Calculated properties

tetrafluorodiborane (B2F4) in P21/c, no. 14, (111) slab | r2SCAN+rVV10 | surface energy 0.17 J/m²
AgScSe2 in P-3m1, no. 164, (10-11) slab | DFT-r2SCAN | surface energy 0.40 J/m²